Simulation summary

wurtzite AlN, Zr replacing Al (Zr$_{\mathrm{Al}}$), charge 0, spin 1/2, about Cs symmetry, nucleus: N with 3 Al at 1.85 to 1.87 Å and 1 Zr at 2.13 Å, 2.13 Å from the atom with the most spin
functional: PBEsol on HSE06 geometries
¹⁴N isotropic hyperfine coupling constant: -0.32 MHz
¹⁴N anisotropic hyperfine constant b (A∥ = a + 2b): 2.03 MHz
spin density integrated over the atom's Voronoi cell: 0.055 electrons

BN in F-43m, C on B's site next to S on N's site, charge +1, spin 1/2, about C3v symmetry, nucleus: N with 4 B at 1.54 to 1.56 Å, 3.68 Å from the atom with the most spin, mean of 3 alike
functional: HSE
¹⁴N isotropic hyperfine coupling constant: 5.21 MHz
¹⁴N anisotropic hyperfine constant b (A∥ = a + 2b): 0.26 MHz
e²Qq/h (¹⁴N): -0.14 MHz
asymmetry of the EFG tensor: 0.76
spin density integrated over the atom's Voronoi cell: 0.005 electrons
s-orbital spin population in the atom's PAW sphere: 0.002 electrons

wurtzite GaN in P63mc, Mn on Ga's site next to a vacancy of N, charge +2, spin 3/2, about Cs symmetry, nucleus: N with 1 Mn at 1.91 Å and 3 Ga at 1.98 to 1.99 Å, 1.91 Å from the atom with the most spin
functional: r2SCAN on HSE06 geometries
remark: may be spin-contaminated; in a test radical the isotropic part was over 25% off the all-electron value
¹⁴N isotropic hyperfine coupling constant: -3.29 MHz
¹⁴N anisotropic hyperfine constant b (A∥ = a + 2b): -1.97 MHz

HfSiO4 in I41/amd, N on O's site next to Si on Hf's site, charge 0, spin 1/2, about Cs symmetry, nucleus: N with 2 Si at 1.78 to 1.93 Å and 1 Hf at 2.41 Å, part of the defect and with the most spin
functional: PBEsol on HSE06 geometries
¹⁴N isotropic hyperfine coupling constant: 24.1 MHz
¹⁴N anisotropic hyperfine constant b (A∥ = a + 2b): 36.8 MHz
e²Qq/h (¹⁴N): 4.32 MHz
spin density integrated over the atom's Voronoi cell: 0.813 electrons